Computed values

With PBEsol ΔSCF on r2SCAN+rVV10 geometries, we obtain for a surface Si atom (bonded to H and 2 Si, and to F of the adsorbate; 0.1 Å above the adsorbate-free surface's top heavy atom) beside reacted hexafluorobutadiene (split into C4F5 (on Si) and F (on Si)) on Si(100)-(2×1):H with H–Si–Si–H dimers (θ = 0.85 nm⁻²) (remark: its lab check passed, but had no case like this; other products may be lower) a core-level Si 2p3/2 binding energy (from the vacuum level of the adsorbate-free surface, calibrated to one measured line) of 105.26 eV and a core-level Si 2p3/2 binding-energy shift (relative to the substrate's own line) of 1.27 eV.